First-principles data

Formula	Symmetry	Method	Result
Hf2CoIrBi2	Pm	r2SCAN shifted to the HSE06 gap+SOC	computed onset above band gap 0.00 eV; onset of direct absorption at 10 per μm 1.92 eV; direct absorption at 589 nm 17 per μm; efficiency of an ideal solar cell 0.5 μm thick by direct absorption 23.1 %
CrZn2Ga	P4/mmm	r2SCAN meta-GGA	nearest neighbours (Cr–Ga) 2.71 Å; nearest neighbours (Zn–Zn) 2.71 Å
Ta8W	I4/mmm	r2SCAN meta-GGA	states at the Fermi level per eV per atom of its element (Ta 5d) 0.94; states at the Fermi level per eV per atom of its element (W 5d) 0.74
Mg2HfSnN4	P2/m	r2SCAN meta-GGA	elastic constant (C46) -38.3 GPa
K3TeS2	P-62m	HSE06 hybrid DFT	computed least direct gap 1.84 eV; computed band gap with spin-orbit coupling 0.88 eV; computed least direct gap with spin-orbit coupling 1.84 eV
LaCu2Ga5	Immm	r2SCAN meta-GGA	absorption of a small sphere in water (400 to 700 nm) 11 μm²/μm³; absorption of a small sphere in water (700 to 1350 nm) 3.4 μm²/μm³
Ru2TiSi	P4/mmm	r2SCAN meta-GGA	nearest neighbours (Ru–Si) 2.58 Å; nearest neighbours (Ru–Ti) 2.58 Å
Yb6NpO12	R-3	r2SCAN meta-GGA	volume 13.3 Å³/atom
HfH2Te	R3m	r2SCAN meta-GGA	distance to the next valence band 0.80 eV
NaNpCl6	C2/m	r2SCAN+rVV10	hole mass within layers 6.6 m_e; hole density of states mass 3.7 m_e; effective density of valence states at 300 K 1.8e+20 per cm³; distance to the next valence band of its spin 0.36 eV; distance to the valence top of the other spin 0.89 eV
MgV6O5F19	P1	r2SCAN+U+rVV10	bulk modulus 31 GPa
Y20Sn12C	P2/m	r2SCAN meta-GGA	volume 27.8 Å³/atom
Sc5As2	C2/c	r2SCAN meta-GGA	field gradient Vzz (As) 5.85 ×10²¹ V/m²; field gradient's asymmetry (As) 0.88; quadrupole coupling size (As) 44.0 MHz; highest NQR line (As) 24.7 MHz
Sr2Mg6Zn	C2/m	r2SCAN meta-GGA	mean Bader basin volume (Sr) 23.6 Å³; mean Bader basin volume (Mg) 25.8 Å³; mean Bader basin volume (Zn) 46.7 Å³
NbMnGa	Imma	r2SCAN meta-GGA	volume 15.2 Å³/atom
Hf3Zr2NbN6	C2/m	r2SCAN meta-GGA	energy of formation -1.80 eV/atom
Sr6AlMo3O14	C2	r2SCAN+U	electrons per atom (filled shells, Al 3p) 0.6; band centre from the valence band top (filled shells, Al 3p) -5.04 eV; electrons per atom (filled shells, Mo 4d) 3.7; band centre from the valence band top (filled shells, Mo 4d) -4.36 eV; electrons per atom (filled shells, O 2p) 5.1; band centre from the valence band top (filled shells, O 2p) -3.66 eV
Lu(IO3)3	P21/c	r2SCAN shifted to the HSE06 gap	refractive index at long wavelengths 2.00; electronic permittivity 3.98; refractive index at 589 nm 2.04; birefringence at long wavelengths 0.095; birefringence at 589 nm 0.104; Abbe number 29
Ni3Mo2O8(SeO3)	P-1	r2SCAN+U	gap slope with pressure -6.3 meV/GPa; computed gap slope with log volume 0.77 eV; computed least direct gap slope with log volume 0.96 eV; log moment slope with log volume -0.03; hydrostatic bulk modulus 123 GPa
Ga7Sn	I4/mmm	r2SCAN meta-GGA	colour CIELAB (L*) 96; colour CIELAB (a*) 0.00; colour CIELAB (b*) 0.00; colour CIELAB (C*) 0.00
Ta5VC6	C2/m	r2SCAN meta-GGA	resistivity times mean free path along worst axis 20.3 ×10⁻¹⁶ Ω m²
Zr2Ni17	R-3m	r2SCAN meta-GGA	states at the Fermi level per eV per atom of its element (Zr 4d) 0.41; states at the Fermi level per eV per atom of its element (Ni 3d) 0.99
Pd9Ga2Te	P4/mmm	r2SCAN meta-GGA	mean Bader charge (Pd) -0.19 e; mean Bader charge (Ga) 0.67 e; mean Bader charge (Te) 0.40 e
Lu(ClO4)3·3H2O	P-1	r2SCAN+rVV10	nearest neighbours (H–O) 0.97 Å; nearest neighbours (Cl–O) 1.42 Å; nearest neighbours (Lu–O) 2.22 Å